Simulation summary

According to r2SCAN+rVV10, an N atom (bonded to 3 F, and to Hf of the surface) of intact adsorbed NF3 on a-HfO2 functionalized with OH at 6.7 groups/nm² (adsorption density 0.84 nm⁻²) (remark: one small patch, and a learned potential made the glass) has a shortest bond length N-F of 1.37 Å, a longest bond length N-F of 1.38 Å, a bond length N-Hf (to the surface) of 2.74 Å and a height above the adsorbate-free surface's top heavy atom of -1.2 Å.